DFT results

Q: What does r2SCAN+rVV10//rev-vdW-DF2 give for the reaction RhCp(CO)2* → RhCp(CO)* + CO* on Rh(211) precovered with 11.2 H per nm² (1.78 nm² surface supercell) (remark: the same calculation in rev-vdW-DF2 missed its lab check on clean surfaces' barriers; the slab's lower magnetic state isn't used)?
A: The apparent activation barrier, referenced to the gas-phase reactant is -4.16 eV and the transition-state energy relative to that on the clean surface, both referenced to the gas phase is 1.04 eV.